DFT results

We ran r2SCAN and HSE06 on rhombohedral LiOsF6 (space group R-3, rhombohedral) and found that its highest longitudinal-optic (LO) polar mode frequency is 700 cm^-1.
When triclinic RhPS4 (space group P-1, triclinic) is calculated with r2SCAN and r2SCAN+rVV10, the highest longitudinal-optic (LO) polar mode frequency is 656 cm^-1.
We ran r2SCAN and HSE06 on T′-Nd2CuO4 (space group I4/mmm, tetragonal) and found that its highest longitudinal-optic (LO) polar mode frequency is 623 cm^-1.
When tetragonal ordered CuIn0.5Al0.5S2 (space group I-42m, tetragonal) is calculated with r2SCAN, the highest longitudinal-optic (LO) polar mode frequency is 468 cm^-1.